formula	system	method	remark	binding energy (positive if bound) relative to a free SH radical, charge 0 before and after [eV]	binding energy relative to the gas-phase SH radical (positive when bound), Fermi energy at the VBM of Si$_{0.25}$Ge$_{0.75}$ [eV]	SH-radical binding energy, positive if bound, Fermi level at the gap center of Si$_{0.25}$Ge$_{0.75}$ [eV]	binding energy of SH (positive for bound) referenced to the free SH radical, E$_{F}$ at the conduction-band minimum of Si$_{0.25}$Ge$_{0.75}$ [eV]
Ge dangling bond (backed by two Si and one Ge) with added SH near the interface of SiO2 on relaxed Si0.25Ge0.75(001)	Si$_{0.25}$Ge$_{0.75}$ side of interface 1, d = 1.4 Å	r2SCAN meta-GGA	one site in one model; the site was built around H, so may be tight; a lower structure may be missing; its depth differs with its charge; not checked against measurements	2.12	2.12	2.12	1.93